Computed values

## Ag3AsSe4 (Pmn21), Cr_{As}, at the allowed chemical potentials that minimize its formation energy
r2SCAN+rVV10 with HSE06 band edges results
formation energy with Fermi level at valence band top (charge +1): 1.24 eV
formation energy with Fermi level at valence band top (charge 0): 1.29 eV
formation energy with Fermi level at valence band top (charge -1): 1.81 eV

## MoCa6O8 (1 0 1) surface (I4/mmm), outermost layer half a plane of Ca, subsurface O
r2SCAN+U results
surface energy: 1.42 J/m2

## HgBeSe2 (I-42d), interstitial Hg, in the growth that favours it most
r2SCAN with HSE06 band edges results
remark: further charges may be stable
formation energy with Fermi level at valence band top (charge +2): 0.11 eV
formation energy with Fermi level at valence band top (charge 0): 3.13 eV
formation energy with Fermi level at valence band top (charge -1): 5.30 eV
formation energy with Fermi level at valence band top (charge -2): 7.34 eV

## Ni0.25Mg0.75PdF6 (R-3), random alloy
r2SCAN+U results
mean sizes of spin moments in atomic spheres (Ni): 1.73 μB

## Sb2S6O21 (0 1 1) surface (P-1), outermost layer 2 O, subsurface O, from the bulk band edges
r2SCAN+rVV10 results
electron affinity: 3.82 eV

## Na2CrO4·4H2O (0 0 1) surface (P21/c), outermost layer H, subsurface half a plane of Na and O, from the bulk band edges
HSE06 results
ionization energy: 7.86 eV

## Sn2Pd4LaBa (10-11) surface (P-6m2), outermost layer Sn, subsurface Pd
r²SCAN results
work function: 3.75 eV

## GaIn3P4 (P-43m), Eu_{In}
r2SCAN with HSE06 band edges results
emission width at 300 K (hole capture at charge -1): 0.27 eV

## tetragonal TiSrO3, Ge diffusing interstitially, 4+ charge state
r²SCAN results
remark: this method missed its lab check
migration barrier (in all three dimensions): 0.86 eV

## Sb3Se4 (0 0 1) surface (C2/m), outermost layer Se, subsurface Sb
r2SCAN+rVV10 results
surface energy: 0.15 J/m2

## Sr5Pd2In (I4/mcm), (110) surface, ending in Pd over 2 Sr
r²SCAN results
work function: 3.02 eV

## ZnSc2O4 (Fd-3m), interstitial Sc
r2SCAN with HSE06 band edges results
remark: further charges may be stable
unpaired electrons (charge +3): 0.00
unpaired electrons (charge +2): 1
unpaired electrons (charge +1): 0.00